Computed values

## Hg4SiGe3Te4 (space group P3m1), -2.25% biaxial strain in the (0001) plane, other dimensions held
DFT (r2SCAN) results
density of states within about 0.4 eV of the Fermi level: 0.238 states/eV per atom
mean in-plane stress, positive in tension: -1.130 GPa

## Zr2V2SnGe (space group #74)
optPBE-vdW results
density of states within about 0.4 eV of the Fermi level: 0.599 states/eV per atom
energy of mixing from ZrVSn and ZrVGe in the P4/nmm structure: 28.64 meV/atom

## Ta5Nb3Pt4 (space group I4mm)
r²SCAN+SOC results
density of states within about 0.4 eV of the Fermi level: 0.746 states/eV per atom
energy of mixing from Nb2Pt and Ta2Pt in the P4/nmm structure: -14.99 meV/atom

## Cs2PbClI4Br (space group #107)
DFT (r2SCAN) results
density of states within about 0.4 eV of the Fermi level: 0.324 states/eV per atom
highest zone-centre vibration of the computed cell: 212.1 cm⁻¹

## Ca3W2N6 (space group #139), (001) plane strained biaxially by -2.4%
DFT (r2SCAN) results
density of states within about 0.4 eV of the Fermi level: 0.085 states/eV per atom
energy relative to the unstrained cell: 18.18 meV/atom
mean in-plane stress, positive in tension: -9.062 GPa

## SnMo3S6Te2 (space group P3m1)
rev-vdW-DF2 results
density of states within about 0.4 eV of the Fermi level: 0.148 states/eV per atom

## ZrSc3Au4 (space group #107)
DFT (r2SCAN) results
density of states within about 0.4 eV of the Fermi level: 0.944 states/eV per atom
highest zone-centre vibration of the computed cell: 220.8 cm⁻¹

## Ti4Cd (space group #69)
DFT (r2SCAN) results
density of states within about 0.4 eV of the Fermi level: 1.089 states/eV per atom
highest zone-centre vibration of the computed cell: 279.0 cm⁻¹

## ZrPt6Si4 (space group P-6m2)
WC results
remark: doubtful: the average over energy may be far from the value at the Fermi level itself, and can even change the other way
density of states within about 0.4 eV of the Fermi level: 0.350 states/eV per atom

## PdSi (space group #129)
TM results
density of states within about 0.4 eV of the Fermi level: 0.270 states/eV per atom

## Y2ZrN3 (space group #12)
DFT (r2SCAN) results
density of states within about 0.4 eV of the Fermi level: 0.183 states/eV per atom

## TaTi2N3 (space group P31m)
DFT (PBEsol) results
density of states within about 0.4 eV of the Fermi level: 0.680 states/eV per atom

## LaCo4Al (space group Cmmm)
optB88-vdW results
density of states within about 0.4 eV of the Fermi level: 1.354 states/eV per atom
spin polarisation near the Fermi level: -56.05 %
largest spin moment on one atom: 1.169 μB

## ordered Pd5Zn0.5Hg0.5 (space group #12)
r²SCAN+SOC results
density of states within about 0.4 eV of the Fermi level: 1.118 states/eV per atom

## Hf4TaNbC6 (space group #12)
optB88-vdW results
density of states within about 0.4 eV of the Fermi level: 0.244 states/eV per atom

## AsSe (space group #12), at the lattice parameters of AuSe
hybrid DFT (HSE06) results
density of states within about 0.4 eV of the Fermi level: 0.519 states/eV per atom